First-principles data

amorphous PtSi (a-PtSi) (melt-and-quench method) was studied in r2SCAN on PBEsol geometries (remark: a learned potential made the glass), where its total DOS per atom at the Fermi energy equals 0.28 states/(eV atom) and its energy above the Pnma crystal equals 0.192 eV/atom.